## Ga4Pt3RhCa2 [P-4m2], V_{Pt}^{0} defect (4-fold site), periodic cell with 30 atoms
r²SCAN+D3(BJ) results
near-Fermi-level density of states (DOS, window half-width ≈ 0.4 eV): 0.398 states/eV per atom

## TaSi6C7 [R3m]
rSCAN results
remark: doubtful: it includes the strain energy of another functional's geometry
E_form: -0.23 eV/atom

## ZnMoZrHf(110) surface [F-43m], 7.0 Å thick
HSEsol+SOC results
remark: doubtful: it includes the strain energy of another functional's geometry
surface energy σ: 2.15 J/m^2

## GaPtBa2(11-20) surface [R3m], 6.7 Å thick
rev-vdW-DF2 results
work function: 2.65 eV

## Zn2AuZr [Fm-3m]
PET-OMAD-S (machine-learned potential) results
remark: without LO-TO splitting
ω_max(Γ): 218 cm^-1

## Si4CSn2Ge [Cm]
LDA results
E_form: 0.44 eV/atom

## Ru2SnPbO6 [R3], Cr_{Ru} defect (site 1 of 2), 1-in-6 replacement
PBEsol results
remark: doubtful
energy of substitution: -2.83 eV

## ZnAu3Y3Mg2(010) surface [Amm2], 13.0 Å thick
HSE06 results
work function: 3.36 eV

## GaZn2Au, film with its surfaces parallel to the (110) planes, t ≈ 7 Å, outermost Au atoms replaced with Ni
rMS-RPBEl results
remark: doubtful
near-Fermi-level density of states (DOS, window half-width ≈ 0.2 eV): 0.445 states/eV per atom

## FeN2(010) surface [Pnnm], 9.1 Å thick
r²SCAN+rVV10 results
net magnetic moment μ: 0.60 μ_B/atom

## Ru2LaGeN(100) surface [Cmcm], 3.9 Å thick
EV93 results
work function: 3.31 eV

## AlCu6(11-20) surface [R-3m], 3.9 Å thick
r2SCAN results
⟨d_NN⟩: 2.434 angstrom
slab thickness d between the centres of the outermost atoms: 3.038 angstrom
smallest interatomic separation: 2.346 angstrom

## Sc3RhIn3Sn2 [P-62m], (10-10) surface, 19.0 Å film
r2SCAN results
⟨d_NN⟩: 2.796 angstrom
slab thickness d between the centres of the outermost atoms: 17.30 angstrom
smallest interatomic separation: 2.676 angstrom

## CoPTe [Pca21], (010) surface, 5.8 Å film
PBEsol results
CBM depth below vacuum: 4.40 eV

## Ag3PS4 [Pmn2_1], Rh_{P} defect, 1-in-4 replacement
HSE06 results
energy of substitution: 1.92 eV

## TaYSrBaO6 [I-4]
MACE-MPA-0 (machine-learned potential) results
volume: 15.1 Å³ per atom

## Cu2PS4 [I-42m]
MACE-MPA-0 (machine-learned potential) results
remark: without LO-TO splitting
ω_max(Γ): 426 cm^-1

## NiPt3O8 [R-3m], free-standing 2D crystal, 1L
LDA results
ionization potential: 7.46 eV

## MnCs3F7 [P4/mbm], Sr_{Cs} defect (10-fold site), 1-in-12 replacement
r²SCAN+rVV10 results
calculated widest DOS gap near the Fermi level E_F: 2.320 eV
calculated highest occupied to lowest unoccupied eigenvalue gap: 0.054 eV

## B-Ta2O5 [C2/c]
HSE12s results
calculated widest DOS gap near the Fermi level E_F: 4.875 eV
calculated highest occupied to lowest unoccupied eigenvalue gap: 4.875 eV
expt.: Ta2O5 (phase not stated): band gap = 4.0 eV (n-type)

## NiCo3Rh2(11-20) surface [P3m1], 7.7 Å thick
vdW-DF-cx results
near-Fermi-level density of states (DOS, window half-width ≈ 0.2 eV): 1.513 states/eV per atom
spin polarization P close to the Fermi level: -34.80 %
highest spin moment of any atom: 1.901 μ_B

## Al4BaS7 [Pmn2_1], As_{S} defect (site 3 of 4), 1-in-14 replacement
r2SCAN results
calculated highest occupied to lowest unoccupied eigenvalue gap: 1.043 eV

## V2CdO6 [Amm2]
PBEsol results
E_form: -2.06 eV/atom

## NbW3Ta [Fmm2]
PBEsol+DMFT results
calculated band-gap energy: 0.00 eV